Formula	Space group	System	Theory	Result
Ga2Al2AsSb3	Pmm2	Si substituting for Ga (next to 2 As and 2 Sb), 1 in 8	DFT (r2SCAN)	cell length a 4.324 Å; length of lattice vector b 8.502 Å; c-axis length 5.989 Å; average nearest-neighbor distance at the 4-coordinate dopant site 2.556 Å; lattice volume change on a per-atom basis 0.131 %
BaGePRh2	I4mm	(100) surface plane, 6.0 Å film	HSE12s+SOC	mean density of states in a window of roughly ±0.2 eV centred on E_F 0.385 states/eV per atom